formula & case & method & remark & result \\
\hline
slab of Si(110) whose top-layer atoms are each capped with one H & etch step (*Si)(*SiH)SiF2 + F2(g) → (*Si)SiF3 + *SiHF (F2 breaking the Si-Si chain bond; once the site has reacted with 1 HF), supercell cross-section 1.25 nm² & HSE06-D3(BJ)//r²SCAN+rVV10 & its k-points omit Γ, so the gap may be too wide; the molecule's second half may instead land elsewhere or escape & calculated band gap of the thin slab with adsorbed products, including surface states 2.50 eV \\
β-Si$_{3}$N$_{4}$(10-10) with 4.5 × 10¹⁴ NH$_{2}$/cm² and 4.5 × 10¹⁴ NH/cm² & etch step (*N)SiF3 + HF(g) → *NH + SiF4(g) (HF breaking the last Si-N back bond; once the site has reacted with 2 HF; the site also has a dative bond to *NH2), supercell cross-section 1.32 nm² & HSE06-D3(BJ)//r²SCAN+rVV10 & - & calculated gap between the highest occupied and lowest unoccupied levels of the thin slab before reaction, including surface states 4.70 eV; slab HOMO energy vs. vacuum before the reaction step -5.64 eV; position of the slab's lowest empty level prior to reaction, with the vacuum level set to zero -0.94 eV; calculated energy gap E$_{g}$ of the thin slab with its surface states at the transition state 4.77 eV; calculated gap between the highest occupied and lowest unoccupied levels of the thin slab, surface states included, after the step and loss of any gaseous product 4.59 eV; highest occupied eigenvalue of the reacted slab, referenced to the vacuum level, with no gas-phase products present -5.46 eV \\